Crystal  Space group  Case  Theory  Formation energy [eV/atom]
TaLi$_2$O$_3$  I4/mmm, no. 139  -  r2SCAN meta-GGA  -2.46
HfScSi  Ima2, no. 46  -  r2SCAN meta-GGA  -0.62
RuFeCo$_2$S$_5$  C2/m, no. 12  -  r²SCAN+rVV10  -0.30
MoCrF$_7$  P2$_1$, no. 4  -  r²SCAN+U  -2.85
Zn$_3$Ba$_3$N$_4$  P-1, no. 2  -  r2SCAN meta-GGA  -0.52
Ir$_2$FeB  P6$_3$/mmc, no. 194  -  r2SCAN meta-GGA  -0.20
ScPmSiO$_5$  P-1, no. 2  -  r2SCAN meta-GGA  -3.55
TiGeO$_4$  P2$_1$/c, no. 14  -  r2SCAN meta-GGA  -2.53
ZrCoPd2  Pc  -  r2SCAN meta-GGA  -0.55
TcTi$_2$O$_6$  P2$_1$/c, no. 14  -  r2SCAN meta-GGA  -2.77
In$_2$CuLiTe$_4$  I-4, no. 82  -  r²SCAN+rVV10  -0.53
NiSi9  Cmcm  -  r2SCAN meta-GGA  -0.02
silver(I) tellurite  P2$_1$/c, no. 14  -  HSE06 hybrid DFT  -0.54
Hf$_2$GeO$_6$  P2$_1$/c, no. 14  -  r2SCAN meta-GGA  -3.13
WTiZrS$_7$  P1, no. 1  -  r²SCAN+rVV10  -1.25
RbFeO2  P42/mnm  -  r²SCAN+U  -1.67
Cr$_2$CoCuTe$_6$  P3m1, no. 156  -  r2SCAN meta-GGA  -0.30
RuAg$_4$O$_5$  P-1, no. 2  no spin  r2SCAN meta-GGA  -0.44
Fe$_2$LiRbO$_4$  P6$_3$22, no. 182  -  r²SCAN+U  -1.84
NbCa$_3$O$_6$  R-3, no. 148  -  r2SCAN meta-GGA  -2.98
Nb$_2$ZrO$_5$  P2$_1$/c, no. 14  -  r²SCAN+rVV10  -3.05
AlCo$_8$Si$_4$  R-3m, no. 166  -  r2SCAN meta-GGA  -0.35
selenium monoxide  Ama2, no. 40  -  r²SCAN+rVV10  -0.18
DyNiPtO4  P4/mmm  -  r²SCAN+U  -1.73
Ni$_3$Ta$_2$Si  P6$_3$/mmc, no. 194  -  r2SCAN meta-GGA  -0.51
Hf2Nb2Mn6GaAl  R3m  -  r2SCAN meta-GGA  -0.24
PdSi$_3$  Cmcm, no. 63  -  r2SCAN meta-GGA  -0.20
Y2ScNi2Bi5  I-4m2  -  r²SCAN+rVV10  -0.62
ScAlNb2Te6  P-3m1  -  r²SCAN+rVV10  -0.75
ZnCu$_3$O$_4$  P-43n, no. 218  -  r²SCAN+rVV10  -0.97
CoMn$_3$Ta$_2$  P6$_3$/mmc, no. 194  -  r2SCAN meta-GGA  -0.13
TiCrO$_4$  Cc, no. 9  -  HSE06 hybrid DFT  -2.49